DFT results

When the etch step (*Si)2(*SiCl)SiCl + Br2(g) → (*Si)2SiBrCl + *SiBrCl (Br2 breaking the Si-Si dimer bond) on Si(100)(2×1) with two Cl atoms per dimer (one on each Si) (1.18 nm² cell) is calculated with transition-state theory on r2SCAN+rVV10 (remark: this method missed its lab check on barriers; a lower path may exist), the log10 of the rate of crossing the barrier in s⁻¹ (from the gas at 1 Torr, per free site, 25 °C) is -6.8, the log10 of the rate of crossing the barrier in s⁻¹ (from the gas at 1 Torr, per free site, 250 °C) is -3.0, the log10 of the rate of crossing the barrier in s⁻¹ (from the gas at 1 Torr, per free site, 600 °C) is -0.8, the log10 of the rate constant of crossing the barrier in s⁻¹ (from the adsorbed state, 25 °C) is 0.6 and the log10 of the rate constant of crossing the barrier in s⁻¹ (from the adsorbed state, 250 °C) is 5.5.